Computed values

compound  symmetry  system  functional  remark  DOS within ~0.4 eV of E<sub>F</sub> [states/eV per atom]
Si<sub>4</sub>C<sub>3</sub>Ge  P-43m  boron replacing silicon, 1 in 32  DFT-PBE  doubtful  0.172